DFT results

| crystal | space group | method | remark | energy relative to the ordered P3121 structure [meV/atom] |
|---|---|---|---|---|
| gallium tantalum oxide GaTaO₄ | P1, #1 | TPSS | doubtful: it includes the strain energy of another functional's geometry | 0.448 |
| BPO4 | C2 | DFT-PBEsol | - | 230.8 |